Q: What does rev-vdW-DF2 give for HF* → F* + H* on Co/Si-terminated CoSi2(110)?
A: The transition-state F–H bond length for the bond being broken is 1.15 angstrom, the magnitude of the imaginary frequency at the transition state in the rigid-slab approximation is 776 1/cm, the transition-state net Bader charge of the adsorbate is -0.37 e and the zero-point energy correction to the forward activation energy is -0.12 eV.